Calculated properties

Crystal	Case	Method	Remark	Result
AlN(10-10) slab, initially bare, with F surface coverage of 2.2 atoms per square nanometre	reaction HF(g) → F(surface) + 1/2 H2(g), surface unit cell of 0.93 nm²	rev-vdW-DF2//r2SCAN+rVV10	not checked against measurements	coverage-averaged reaction energy, 0 → this coverage -0.98 eV
2×1-reconstructed Si0.5Ge0.5(100) surface, one H per dimer atom, after 4.9 H per square nanometre are replaced by Cl	reaction H(surface) + 1/2 Cl2(g) → Cl(surface) + 1/2 H2(g), surface unit cell of 1.23 nm²	HSE06//r2SCAN+rVV10	r2SCAN+rVV10 missed its lab check on metals; one random arrangement of the alloy	coverage-averaged reaction energy, 0 → this coverage -1.54 eV
NiAl(110) slab, initially bare, with I surface coverage of 4.3 atoms per square nanometre	reaction 1/2 I2(g) → I(surface), surface unit cell of 0.92 nm²	rev-vdW-DF2//r2SCAN+rVV10	r2SCAN+rVV10 missed its lab check	coverage-averaged reaction energy, 0 → this coverage -1.61 eV; mean energy of reaction for raising the coverage from 1.1 per nm² to this value -1.62 eV
I/Pt(111) with 1.2 I atoms nm⁻² adsorbed on the originally clean surface	reaction HI(g) → I(surface) + 1/2 H2(g), surface unit cell of 0.80 nm²	rev-vdW-DF2//r2SCAN+rVV10	r2SCAN+rVV10 missed its lab check; r2SCAN+rVV10's magnetism here may be an artefact	coverage-averaged reaction energy, 0 → this coverage -1.83 eV
reconstructed fluorinated rutile TiO2(110) surface bearing both bridging and terminal F, with 0.9 HF adsorbed per nm²	reaction HF(g) → HF(surface, split or whole), surface unit cell of 1.15 nm²	rev-vdW-DF2//r2SCAN+rVV10	not checked against measurements; sensitive to the slab's thickness	coverage-averaged reaction energy, 0 → this coverage -0.83 eV
clean (110) surface of InP following HF adsorption to a coverage of 4.1 molecules/nm²	reaction HF(g) → HF(surface, split or whole), surface unit cell of 1.47 nm²	HSE06//r2SCAN+rVV10	r2SCAN+rVV10 missed its lab check on metals; a rebuilt layer, which a real surface needn't reach	coverage-averaged reaction energy, 0 → this coverage -0.90 eV; mean energy of reaction for raising the coverage from 2.0 per nm² to this value -0.94 eV
rearranged form of bare monoclinic HfO2(001), after replacing 0.9 O per nm² by S	reaction O(surface) + 1/2 S2(g) → S(surface) + 1/2 O2(g), 1.05 nm² cell	RPBE//r2SCAN+rVV10	not checked against measurements	coverage-averaged reaction energy, 0 → this coverage 1.47 eV
H/Al(100) with 25.1 H atoms nm⁻² adsorbed on the originally clean surface	reaction 1/2 H2(g) → H(surface), surface unit cell of 1.27 nm²	RPBE//r2SCAN+rVV10	r2SCAN+rVV10 missed its lab check; a rebuilt layer, which a real surface needn't reach	coverage-averaged reaction energy, 0 → this coverage 0.15 eV; mean energy of reaction for raising the coverage from 18.9 per nm² to this value 0.14 eV
F/Ir(111) with 3.9 F atoms nm⁻² adsorbed on the originally clean surface	reaction HF(g) → F(surface) + 1/2 H2(g), surface unit cell of 0.76 nm²	RPBE//r2SCAN+rVV10	r2SCAN+rVV10 missed its lab check	coverage-averaged reaction energy, 0 → this coverage 0.56 eV
F/Cu(111) with 9.1 F atoms nm⁻² adsorbed on the originally clean surface	reaction 1/2 F2(g) → F(surface), surface unit cell of 0.66 nm²	r2SCAN+rVV10	this method missed its lab check	coverage-averaged reaction energy, 0 → this coverage -3.10 eV; mean energy of reaction for raising the coverage from 6.1 per nm² to this value -2.92 eV
4H-SiC(0001), with one H on each top Si atom, after adsorbing 1.0 HF per nm²	reaction HF(g) → HF(surface, split or whole), 0.98 nm² cell	RPBE//r2SCAN+rVV10	r2SCAN+rVV10 missed its lab check on metals; a rebuilt layer, which a real surface needn't reach; on the hexagonally stacked one of this polytype's two terraces	coverage-averaged reaction energy, 0 → this coverage 0.29 eV
rearranged form of bare C54-TiSi2(001), after adsorbing 7.7 H per nm²	reaction 1/2 H2(g) → H(surface), surface unit cell of 1.57 nm²	RPBE//r2SCAN+rVV10	not checked against measurements; a rebuilt layer, which a real surface needn't reach	coverage-averaged reaction energy, 0 → this coverage -0.03 eV; mean energy of reaction for raising the coverage from 5.1 per nm² to this value -0.04 eV
restructured pre-fluorinated wurtzite ZnO(10-10) carrying F, following adsorption of 3.0 HF nm⁻²	reaction HF(g) → HF(surface, split or whole), surface unit cell of 1.34 nm²	HSE06//r2SCAN+rVV10	not checked against measurements; a rebuilt layer, which a real surface needn't reach	coverage-averaged reaction energy, 0 → this coverage -0.97 eV; mean energy of reaction for raising the coverage from 1.5 per nm² to this value -0.83 eV
fluorinated MgO(111), with 13.1 bridging F per nm², after replacing 2.2 O per nm² by 2 F each	reaction O(surface) + 2 HF(g) → 2 F(surface) + H2O(g), 0.92 nm² cell	r2SCAN+rVV10	not checked against measurements; a rebuilt layer, which a real surface needn't reach	coverage-averaged reaction energy, 0 → this coverage -0.81 eV; mean energy of reaction for raising the coverage from 1.1 per nm² to this value -1.51 eV
H adsorbed on clean Ge(100)-p(2×2) with tilted dimers, 6.3 atoms/nm²	reaction 1/2 H2(g) → H(surface), surface unit cell of 1.28 nm²	RPA@PBEsol//r2SCAN+rVV10	r2SCAN+rVV10 missed its lab check on metals	coverage-averaged reaction energy, 0 → this coverage -0.56 eV
RuAl(110) slab, initially bare, with N surface coverage of 16.0 atoms per square nanometre	reaction 1/2 N2(g) → N(surface), surface unit cell of 1.00 nm²	rev-vdW-DF2//r2SCAN+rVV10	r2SCAN+rVV10 missed its lab check; a rebuilt layer, which a real surface needn't reach; r2SCAN+rVV10's magnetism here may be an artefact	coverage-averaged reaction energy, 0 → this coverage -0.45 eV; mean energy of reaction for raising the coverage from 12.0 per nm² to this value -0.34 eV